We ran PET-OMat-S (machine-learned potential) on Cr2FeRuN (space group #123) (-1% biaxial strain in the (110) plane) and found that its volume is 11 Å³/atom.
We ran DFT (PBEsol) on SrBiO2I (space group #63) (-0.5% biaxial strain in the (010) plane) and found that its theoretical band gap is 2.8 eV.